When HgZn4S4Se (Imm2, orthorhombic) is calculated with r²SCAN+rVV10 (remark: doubtful: it includes the strain energy of another functional's geometry), the formation energy is -0.82 eV/atom.
We ran HSE06+D3(BJ) on Pt4S2Se5Te (P3m1, trigonal) (remark: doubtful: it relaxed to a cell whose proportions differ from the given one's by over 8%) and found that its formation energy is -0.46 eV/atom.